Computed values

half-Heusler TaRuSb, H interstitial defect, defect formation energy minimized over growth conditions / r2SCAN with HSE06 band edges / formation energy in the +1 charge state with the Fermi level at the valence band maximum 0.70 eV / formation energy in the 0 charge state with the Fermi level at the valence band maximum 1.99 eV / formation energy in the -1 charge state with the Fermi level at the valence band maximum 3.62 eV
Ba$_{3}$Sr$_{4}$(BO$_{3}$)$_{3}$F$_{5}$ (P6$_{3}$mc) / DFT (r2SCAN) / E$_{hull}$ 0.0 meV atom⁻¹ / cohesive energy (E$_{coh}$) 6.01 eV/atom / density ρ 4.88 g/cm3 [observed: density 4.814 g/cm³ (calculated from X-ray cell, X-ray diffraction)]
SmAgAs$_{2}$(100) slab (P4/nmm), terminated by SmAgAs$_{2}$ over SmAgAs$_{2}$ / DFT (r2SCAN) / surface relaxation Δz of the outer Sm atoms (relative to the slab center, outward positive) -0.24 angstrom / surface relaxation Δz of the outer Ag atoms (relative to the slab center, outward positive) -0.02 angstrom
clinopyroxene CaMgSi$_{2}$O$_{6}$, neutral vacant Ca site, calcium-rich environment / DFT (r2SCAN) / defect formation energy 10.88 eV
Cd$_{3}$ZnS$_{4}$ (P$\bar{4}$3m), substitutional Li on the Cd site / r2SCAN with HSE06 band edges / PL band width W(300 K) for electron capture by the 0 state 0.43 eV
L12 Pt3Sn (Pm-3m), neutral Sn vacancy, Sn-rich / DFT (r2SCAN) / formation energy of the unrelaxed defect 2.56 eV / total moment difference (final − initial) 0.0 Bohr magnetons
PrOBr (P4/nmm), vacant O site / hybrid DFT (HSE06) (remark: further charges may be stable; 4f levels left out) / (2+/+) defect level above the top of the valence band 2.61 eV / (2+/+) defect level below the bottom of the conduction band 2.91 eV / (+/0) defect level above the top of the valence band 3.57 eV / (+/0) defect level below the bottom of the conduction band 1.96 eV
Mg$_{2}$ZnN$_{2}$ (I4/mmm), substitutional Cr on the Mg site / r2SCAN with HSE06 band edges (remark: further charges may be stable) / (3+/2+) defect level above the top of the valence band 0.26 eV / (3+/2+) defect level below the bottom of the conduction band 1.07 eV
AgZnInTe3 (Cm), Zn vacancy / r2SCAN+rVV10 with HSE06 band edges (remark: further charges may be stable) / (−/2−) defect level above the top of the valence band 0.31 eV / (−/2−) defect level below the bottom of the conduction band 0.71 eV
Sr$_{2}$Hf$_{3}$O$_{8}$ (C2/m), interstitial O / hybrid DFT (HSE06) / (2+/+) defect level above the top of the valence band 0.70 eV / (2+/+) defect level below the bottom of the conduction band 5.25 eV / (+/0) defect level above the top of the valence band 0.90 eV / (+/0) defect level below the bottom of the conduction band 5.05 eV / (0/−) defect level above the top of the valence band 2.87 eV / (0/−) defect level below the bottom of the conduction band 3.08 eV
CdBeTe$_{2}$ (I$\bar{4}$2d), interstitial Be / r2SCAN+rVV10 with HSE06 band edges (remark: further charges may be stable) / 0–0 transition energy for hole capture starting from charge state 0 1.45 eV / lattice relaxation energy for hole capture by the 0 charge state 0.59 eV / PL peak position for radiative hole capture by the 0 charge state 0.87 eV / emission linewidth at 300 K for hole capture by the 0 charge state 0.43 eV
Ag2SnSe3 (Imm2), Al on Sn's site / r2SCAN+rVV10 with HSE06 band edges / (0/−) defect level above the top of the valence band 0.08 eV / (0/−) defect level below the bottom of the conduction band 0.03 eV
BaCa2(CO3)2F2 (Cmcm), (100) surface, ending in CaO over 2 O, from the bulk band edges / hybrid DFT (HSE06) / valence band maximum below the vacuum level 6.41 eV
BiO$_{2}$(110) slab (C2/c), terminated by half a layer of Bi over O, from the bulk band edges / hybrid DFT (HSE06) / electron affinity 3.95 eV
Heusler Cu$_{2}$HfAl(100) slab (Fm$\bar{3}$m), terminated by half a layer of Cu over HfAl / DFT (r2SCAN) / specific surface energy 2.16 J m-2
CdZnTe$_{2}$ (P3m1), substitutional Fe on the Zn site, defect formation energy minimized over growth conditions / r2SCAN+rVV10 with HSE06 band edges / defect formation energy with E$_{F}$ halfway between the VBM and CBM 0.42 eV